Simulation summary

orthorhombic LaFe₂PN(100) surface (Cmcm), d_slab = 7.5 Å by DFT (PBEsol) => specific surface energy 1.95 J m⁻²
rhombohedral InGaSTe (R3m) by r2SCAN+D3(BJ) => heat of formation -0.57 eV/atom
vacancy-ordered double perovskite Cs₂TeBr₆(111) surface, d_slab = 18.8 Å by OFR2 => electron affinity 3.61 eV
Ga2Al5SiP2Sb6 (Cm), close pair by HSE06 hybrid DFT (remark: doubtful: it includes the strain energy of another functional's geometry) => E_int of the pair (< 0 for attraction) -0.460 eV